Computed values

formula	case	theory	remark	quadrupole coupling C_Q of ¹⁷O [MHz]
InGaZnO₄ in a low-density amorphous state at 4.75 g/cm³	O atom (bonded to 1 Ga and 3 Zn at 1.96 to 2.08 Å), quenched, defect-free, sample ID 4	HSE06 on r2SCAN geometries	such values missed their lab check; a learned potential made the glass	1.65